r2SCAN with HSE06 band edges predicts that a vacant zinc site in zinc indium tin phosphide (ZnIn2SnP4) (I-42m) (growth conditions giving the lowest defect formation energy) (remark: further charges may be stable) has an E_f(q = +4, E_F = E_VBM) of 2.06 eV, an E_f(q = +3, E_F = E_VBM) of 1.79 eV, an E_f(q = +2, E_F = E_VBM) of 1.48 eV, an E_f(q = +1, E_F = E_VBM) of 2.00 eV, an E_f(q = 0, E_F = E_VBM) of 2.48 eV and an E_f(q = -2, E_F = E_VBM) of 3.57 eV.

DD-RSH-CAM gives chromium on the arsenic site in AgAsO4Sr (Cmcm) a (+1/0) donor level above the valence band of 1.66 eV, a (+1/0) donor level below the conduction band of 3.41 eV, a (0/-1) acceptor level above the valence band of 2.75 eV and a (0/-1) acceptor level below the conduction band of 2.32 eV.